{"formula": "SiC", "sg": "F-43m", "case": "Si-site Ni in the core of the 90° Si-core Shockley partial, Burgers vector 1/6⟨112⟩, line along ⟨110⟩, glide plane (111), core structure: glide set, with the double-period reconstruction, one defect per 12.3 Å of line", "xc": "DFT (r2SCAN)", "remark": "not checked against measurements", "charge transition level ε(+1/0) at the dislocation core, relative to the bulk VBM [eV]": 0.67, "charge transition level ε(0/-1) at the dislocation core, relative to the bulk VBM [eV]": 1.43, "Fermi level above the bulk VBM at which the defect in the bulk changes between charge states +2 and +1 [eV]": 0.03, "Fermi level above the bulk VBM at which the defect in the bulk changes between charge states +1 and 0 [eV]": 0.41, "Fermi level above the bulk VBM at which the defect in the bulk changes between charge states 0 and -1 [eV]": 0.86}
{"formula": "Si", "sg": "Fd-3m", "case": "interstitial Ga at the perfect screw dislocation, Burgers vector 1/2⟨110⟩, line along ⟨110⟩, core structure: glide set, reconstructed with a double period, one defect per 15.4 Å of line", "xc": "DFT (r2SCAN)", "remark": "not checked against measurements", "charge transition level ε(0/-1) at the dislocation core, relative to the bulk VBM [eV]": 0.37}
{"formula": "GaP", "sg": "F-43m", "case": "Cu dopant on the Ga sublattice at the P-core Lomer dislocation (pure edge), Burgers vector 1/2⟨110⟩, line along ⟨110⟩, glide plane (001), core structure: 5/7 ring, one defect per 15.4 Å of line", "xc": "DFT (r2SCAN)", "remark": "not checked against measurements; the crystal between the cell's cores is strongly sheared", "Fermi level above the bulk VBM at which the defect in the bulk changes between charge states +1 and 0 [eV]": 0.02, "Fermi level above the bulk VBM at which the defect in the bulk changes between charge states 0 and -1 [eV]": 0.19, "Fermi level above the bulk VBM at which the defect in the bulk changes between charge states -1 and -2 [eV]": 0.63}
{"formula": "GaAs", "sg": "F-43m", "case": "Ni dopant on the Ga sublattice at the As-core Lomer dislocation (pure edge), Burgers vector 1/2⟨110⟩, line along ⟨110⟩, glide plane (001), core structure: 5/7 ring, one defect per 16.0 Å of line", "xc": "DFT (r2SCAN)", "remark": "not checked against measurements; the crystal between the cell's cores is strongly sheared", "Fermi level above the bulk VBM at which the defect in the bulk changes between charge states 0 and -1 [eV]": 0.29}
{"formula": "InP", "sg": "F-43m", "case": "substitutional O on the P site at the In-core 90° Shockley partial, Burgers vector 1/6⟨112⟩, line along ⟨110⟩, glide plane (111), core structure: glide set, with the double-period reconstruction, one defect per 16.7 Å of line", "xc": "DFT (r2SCAN)", "remark": "not checked against measurements", "Fermi level above the bulk VBM at which the defect in the bulk changes between charge states +1 and 0 [eV]": 0.87}